Ti6PdPt (space group Pm-3) was studied in DFT-r2SCAN, where its calculated E_gap equals 0.00 eV.
TaPt (space group Cmcm, #63) was studied in EAM (force field), where its V/N equals 17.0 Å³ per atom.
B2AsP (space group P3m1, #156) (2/2 superlattice) was studied in DFT-r2SCAN, where its calculated E_gap equals 1.11 eV.
Cu2B2S3Se (space group C2, #5) (under biaxial strain of -2% in the (001) plane) was studied in DFT-PBEsol, where its lowest optical-branch frequency at the BZ center (negative for an imaginary mode) equals 78.29 1/cm, its orientationally averaged electronic relative permittivity εr,∞ equals 9.171 and its zero-frequency electronic refractive index (directional average) equals 3.028.
Within r2SCAN-L, BiScS3 (space group P21/m) is found to have a calculated minimum vertical band gap of 1.898 eV.
Within DFT (LDA), NbSnS2Se2 (space group P-3m1, #164) is found to have a density of states within about 0.2 eV of the Fermi energy of 0.347 states/eV per atom.
Within MS2, ScGe2SbS5 (space group Cm, #8) is found to have a calculated E_gap of 1.35 eV.
rock-salt calcium polonide was studied in DFT-r2SCAN, where its V/N equals 34.9 Å³ per atom.
SrNiF6 (space group R-3m, #166) (-4.5% equibiaxial strain in (11-20), other strain components zero) was studied in PBE0, where its calculated E_gap equals 4.53 eV.
In2Al3As4Sb (space group R3m) was studied in PET-OMAD-S (machine-learned potential), where its G_Hill equals 27.88 GPa, its E_VRH equals 71.98 GPa, its second-order elastic constant C11 equals 99.54 GPa, its second-order elastic constant C12 equals 38.72 GPa, its second-order elastic constant C13 equals 32.28 GPa and its second-order elastic constant C33 equals 110.3 GPa.
Within BEEF-vdW, nickel monosilicide (space group Pmmn, #59) (applied [010]–[100] shear of +4.5%) is found to have a lowest optical-branch frequency at the BZ center (negative for an imaginary mode) of 164.0 1/cm.
Within DFT-r2SCAN, K2CaH3F (space group Immm, #71) (under biaxial strain of -1% in the (001) plane) (remark: without LO-TO splitting) is found to have a highest-frequency Γ mode without LO–TO splitting of 1334 1/cm.